Calculated properties

VW$_{2}$Ge$_{3}$Si$_{3}$ [I4mm, no. 107] / DFT-r2SCAN / unit cell dimension a: 3.243 angstrom / cell parameter along the c axis: 23.96 angstrom / crystal density: 9.501 g/cm3 / nearest-neighbor distance averaged over all atoms: 2.591 angstrom
InGaS2 [P-6m2] / PBE+D3(BJ) / unit cell dimension a: 3.727 angstrom / cell parameter along the c axis: 15.84 angstrom / crystal density: 4.333 g/cm3 / nearest-neighbor distance averaged over all atoms: 2.441 angstrom / shortest In–neighbor distance in the first coordination shell: 2.500 angstrom / distance from indium to the furthest atom in its first coordination sphere: 2.787 angstrom
SnSi$_{5}$C$_{2}$Ge$_{4}$ [Pm, no. 6] / DFT-PBEsol / unit cell dimension a: 7.395 angstrom / length of lattice vector b: 3.054 angstrom / cell parameter along the c axis: 9.377 angstrom / crystal density: 4.511 g/cm3 / nearest-neighbor distance averaged over all atoms: 2.155 angstrom / β (conventional cell): 94.26 °
Ti$_{4}$Co$_{7}$Ge$_{3}$Si$_{3}$ [R3m, no. 160], at p = 8 GPa / DFT-r2SCAN / unit cell dimension a: 10.49 angstrom / cell parameter along the c axis: 6.437 angstrom / crystal density: 7.360 g/cm3 / nearest-neighbor distance averaged over all atoms: 2.355 angstrom / shortest Co–neighbor distance in the first coordination shell: 2.260 angstrom / distance from cobalt to the furthest atom in its first coordination sphere: 2.660 angstrom
KI [Fm-3m] / DFT-r2SCAN / unit cell dimension a: 7.095 angstrom / crystal density: 3.087 g/cm3 / nearest-neighbor distance averaged over all atoms: 3.547 angstrom; vs experimental value: a = 7.066 Å, density = 3.13 g/cm³ (B1)
CrNi3Tl2Se4 [P-4m2], +1% uniaxial strain along [001] / DFT-PBE / unit cell dimension a: 3.906 angstrom / cell parameter along the c axis: 14.24 angstrom / crystal density: 7.280 g/cm3 / nearest-neighbor distance averaged over all atoms: 2.581 angstrom / shortest Cr–neighbor distance in the first coordination shell: 2.422 angstrom / distance from chromium to the furthest atom in its first coordination sphere: 2.762 angstrom
SnSi$_{2}$O$_{6}$ [C2, no. 5], (001) plane strained biaxially by -0.8% / DFT-PBE / unit cell dimension a: 9.281 angstrom / length of lattice vector b: 4.921 angstrom / cell parameter along the c axis: 5.781 angstrom / crystal density: 3.408 g/cm3 / nearest-neighbor distance averaged over all atoms: 1.676 angstrom / shortest O–neighbor distance in the first coordination shell: 1.638 angstrom
BaSc$_{2}$HfO$_{6}$ [R32, no. 155] / DFT-PBEsol / unit cell dimension a: 5.664 angstrom / cell parameter along the c axis: 13.97 angstrom / crystal density: 6.440 g/cm3 / nearest-neighbor distance averaged over all atoms: 2.051 angstrom